DFT results

monoclinic HfO2 [P21/c], S on O's site, on the O site with 3 Hf neighbours at a mean 2.08 Å, net spin 0 μB at charge +8 and 1 μB at charge +7 | HSE06 (remark: it has rearranged away from the named sites; the same atoms are lower as another defect; one charge is never the lowest (negative U); an unsure charge correction; the carrier changes its orbital on the way; one vibration describes it poorly; the host also self-traps holes; such barriers missed their lab check, and real ones can be far lower) | ΔE_b for hole capture, q = +7 (classical, from potential energy curves along the configuration coordinate): 0.41 eV | Marcus barrier for hole capture in charge state +7: 0.20 eV
3C-CSi, substitutional Ni on the Si site, spin magnetic moments of 0 and 1 μB in charge states +2 and +1, respectively | HSE06 (remark: such barriers missed their lab check, and real ones can be far lower) | ΔE_b for hole capture, q = +1 (classical, from potential energy curves along the configuration coordinate): 0.03 eV | Marcus barrier for hole capture in charge state +1: 0.03 eV
α-quartz O₂Si [P3₂21, No. 154], substitutional Pd on the Si site, spin magnetic moments of 0 and 1 μB in charge states -2 and -3, respectively | HSE06 (remark: a lower electronic state was found; an unsure charge correction; one vibration describes it poorly; a lower state was found; such barriers missed their lab check, and real ones can be far lower) | electron capture barrier E_b (classical, CCD, initial charge state q = -2): 0.99 eV | Marcus barrier height for electron trapping at the defect with charge -2: 0.50 eV
β-N₄Si₃, antisite N on the Si sublattice, M_tot = 1 μ_B at q = 0, M_tot = 0 μ_B at q = -1, metastable state at q = 0 | r2SCAN (remark: from an extrapolated curve; such barriers missed their lab check, and real ones can be far lower) | ΔE_b for hole capture, q = -1 (classical, from potential energy curves along the configuration coordinate): 0.11 eV
Si, W at a substitutional site, spin magnetic moments of 2 and 1 μB in charge states 0 and -1, respectively | HISS (remark: such barriers missed their lab check, and real ones can be far lower) | electron capture barrier E_b (classical, CCD, initial charge state q = 0): 0.01 eV | Marcus barrier height for electron trapping at the defect with charge 0: 0.01 eV
GaInO₄Zn [P2/m, No. 10], substitutional Se on the O site, ordered cation arrangement, at the O site with 1 Ga and 3 In nearest neighbours, mean distance 2.15 Å, net magnetization 1 μB in charge state +3 and 0 μB in charge state +2, metastable structure in charge state +2 | DD-r2SCAN (remark: it has rearranged away from the named sites; one charge is never the lowest (negative U); an unsure charge correction; one vibration describes it poorly; such barriers missed their lab check, and real ones can be far lower) | electron capture barrier E_b (classical, CCD, initial charge state q = +3): 0.30 eV | Marcus barrier height for electron trapping at the defect with charge +3: 0.41 eV | ΔE_b for hole capture, q = +2 (classical, from potential energy curves along the configuration coordinate): 0.00 eV | Marcus barrier for hole capture in charge state +2: 0.02 eV